crystal, symmetry, system, functional, remark, result
single N2 molecule in an interstitial position in amorphous 2:1 Ga-Zn oxide, -, "charge 0, incorporated as molecular N2, both N ends free of metal bonds", DFT-r2SCAN, a learned potential made the glass, highest harmonic LVM wavenumber of the defect in a rigid host 2400 cm-1
8-cation-layer free-standing (100) slab of NaCl-type GaN (Fm-3m), -, "2×2 lateral supercell (A = 36 Å²), top and bottom surfaces each carrying 3 H2O", one-shot HSE06 on r²SCAN+rVV10 orbitals and geometries, the same calculation in r2SCAN+rVV10 missed its lab check; it may have no barrier to the lower form; only metastable, "surface energy γ (mean of both faces, relative to the crystal and free H2O at 0 K) -1.01 J/m^2; adsorption energy per H2O relative to the bare film (negative if favorable) -1.507 eV"
anatase TiO2, -, "nitrogen-for-oxygen substitution, total magnetic moment 0 μB for q = +7 and 1 μB for q = +6", HISS, it has rearranged away from the named sites; the same atoms are lower as another defect; one charge is never the lowest (negative U); an unsure charge correction; such values missed their lab check, "E_em^vert (e⁻ capture, initial q = +7) 0.36 eV; optical ionization energy (vertical) for electron detrapping from charge +6 4.28 eV"
ordered Mg0.5Zn0.5Se, P-4m2, "gadolinium-for-magnesium substitution, alloy with ordered site occupancies", r²SCAN+rVV10, -, gadolinium Bader net charge at a total defect charge of +1 1.85 e
F-terminated amorphous SiO2 (4.1 F nm⁻²), -, "Hf atom (bonded to 3 N and 5 C, and to O of the surface) of intact adsorbed HfCp(NMe2)3, 0.69 nm⁻² coverage", HSE06 ΔSCF on r²SCAN+rVV10 geometries, "its lab check passed, but had no case like this; one small patch, and a learned potential made the glass; the surface is metastable, as it has a lower form; its calibration, in a metal, may not carry over; less sure for a transition metal in a compound", "Hf 4f7/2 binding energy (referenced to the vacuum level of the adsorbate-free surface, calibrated to one measured line) 21.61 eV"
dissociation step Si3H8(a) → SiH3SiH2(a) + SiH3(a) on the Si-terminated NbSi2(10-12) slab with extra Si preadsorbed at an areal density of 13.7 nm⁻², -, simulation cell of 1.53 nm² in the surface plane, harmonic transition-state theory on RPBE//rev-vdW-DF2, "the layer has a lower arrangement that the search missed; the reactant is unbound in this method, so this means little", log₁₀ of the forward rate constant k_f (s⁻¹) at 200 °C 0.6; log₁₀ of the forward rate constant k_f (s⁻¹) at 300 °C 2.5; log₁₀ of the forward rate constant k_f (s⁻¹) at 400 °C 3.9
amorphous In-Ga oxide (In:Ga = 3:1), -, "In atom (bonded to 5 O; to 6 O without the defect; 2.33 Å from the defect) at an O vacancy (charge 0; the missing O was bonded to 3 In and 1 Ga; nearest metals Ga at 1.6 Å, In at 2.0 Å, In at 2.3 Å, In at 2.7 Å and Ga at 3.4 Å)", HSE06 on r²SCAN geometries, "such values missed their lab check, which had only other elements; a learned potential made the glass; it may ionize in a larger cell", QCC C_Q for In-115 181 MHz
MoF6 adsorbed on Mo(321) precovered with 16.2 B per nm², -, 1.11 nm² cell, RPBE//rev-vdW-DF2, the same calculation in rev-vdW-DF2 missed its lab check on clean surfaces; the search may have missed a lower arrangement of the layer, adsorption energy ΔE_ads (exothermic negative) -1.08 eV
bond-breaking step CH3CH2I* → CH3CHI* + hydrogen adatom on ruthenium (0001) with a preadsorbed CH2CHCH2 density of 2.9 nm⁻², -, simulation cell of 1.02 nm² in the surface plane, RPBE//rev-vdW-DF2, not checked against measurements; an adsorbed state may be short-lived, "reaction energy relative to isolated adsorbed species, without coadsorbate interactions 0.93 eV"
post-reaction complex of the silylation WOF4 + SiHCl3 → WO(SiCl3)F3 + HF in the gas phase, -, multiplicity: singlet, PW6B95-D3(BJ)//ωB97X-D3(BJ), not checked against measurements, enthalpy change from the free reactants at 298 K 87.7 kJ/mol
H-covered diamond(110), -, "neutral S atom on C's site, 1.07 nm² cell", rev-vdW-DF2//r²SCAN+rVV10, "r2SCAN+rVV10 missed its lab check; a carrier lies partly on the slab's underside; its electronic state is in doubt; the reference's carrier lies at the surface, so it depends on that one's depth", "ΔE_seg, 5th atomic layer → surface layer (< 0 if favourable) -5.70 eV; energy of segregation to atomic layer 3 from atomic layer 5 (negative values favor segregation) -0.54 eV; segregation energy from the fifth atomic layer to the fourth atomic layer (negative if favourable) -0.09 eV"
ordered ZnSe0.25S0.75, P-43m, "interstitial oxygen, alloy with ordered site occupancies", r²SCAN with HSE06 band edges, a lower state may be missing; such peaks were too low in GaN, emission maximum assuming radiative electron capture by a center of charge +1 2.25 eV
ZnGaInO4, P2/m, "aluminum-for-gallium substitution paired with an oxygen self-interstitial, ordered cations, spin moment of 1 μB in the +1 charge state and 0 μB in the 0 charge state", DFT-r2SCAN, one charge would lose its carrier to a band; from an extrapolated curve; such values missed their lab check, "relaxation energy in charge state +1, from the equilibrium geometry of charge state 0 0.80 eV; Huang–Rhys factor in charge state +1, starting from the geometry of charge state 0 28"
cubic BAs, -, rhodium-for-boron substitution, DD-RSH-CAM, -, "shortest Rh–As separation, defect charge +1 2.29 angstrom; Δr(Rh) from the lattice site, q = +1 0.06 angstrom; shortest Rh–As separation, defect charge 0 2.23 angstrom; Δr(Rh) from the lattice site, q = 0 0.33 angstrom; shortest Rh–As separation, defect charge -1 2.25 angstrom; Δr(Rh) from the lattice site, q = -1 0.29 angstrom"
non-crystalline Ga2O3, -, "O atom (bonded to 3 Ga; 3.80 Å from the defect) at interstitial H (charge -1; as a hydroxyl; nearest metals Ga at 2.4 Å, Ga at 2.5 Å, Ga at 2.7 Å, Ga at 2.9 Å and Ga at 3.2 Å)", LAK on r²SCAN geometries, such values missed their lab check; a learned potential made the glass; metals trap two of the electrons; includes a lasting rearrangement of the glass, ¹⁷O quadrupolar coupling constant C_Q 4.82 MHz
"initially bare InP(110), after adsorbing 8.2 Br per nm²", -, 1.47 nm² cell, r²SCAN+rVV10, "a rebuilt layer, which a real surface needn't reach", "mean Bader charge before modification of surface In bonded to 1 Br of the added atoms 0.93 e; mean Bader charge of surface In bonded to 1 added Br, after modification 1.08 e; average initial length of the In–P back bonds left unbroken by the modification, for surface In atoms that bond to 1 added Br 2.564 angstrom; mean d(In–P) of intact back bonds, post-modification, surface In with 1 added Br 2.711 angstrom"